Computed values

- pristine aluminum (111) substrate, surface Al atom (bonded to 9 Al, and to Ru of the adsorbate; 0.2 Å above the adsorbate-free surface's top heavy atom; one of 3 alike) beside the adsorbed product of the step Ru(dmbd)(CO)3 → Ru(dmbd)(CO)2* + CO* (dmbd = 2,3-dimethylbutadiene), coverage 0.91 per nm²: r2SCAN+rVV10 (remark: the product may have lower forms) shortest Al–Al bond length 2.79 Å, d_max(Al–Al) 3.00 Å, bond length between surface Al and adsorbate Ru 2.88 Å